{"compound": "M'-TaLuO4", "system": "Te_Lu center, substituted fraction x = 1/4", "method": "HSE06", "calculated widest gap near the Fermi level [eV]": 3.528, "calculated gap between filled and empty levels [eV]": 0.316, "net spin moment of the cell [μB]": 1, "largest spin moment on one atom [μB]": 0.522}
{"compound": "Sn8Co", "space_group": "P31m", "method": "PBEsol", "density of states within about 0.4 eV of the Fermi level [states/eV per atom]": 0.582}